Computed values

compound & symmetry & case & theory & theoretical electronic band gap [eV] \\
\hline
TaVGa & Imma & -0.5% biaxial strain in the (100) plane & r2SCAN meta-GGA & 0.00 \\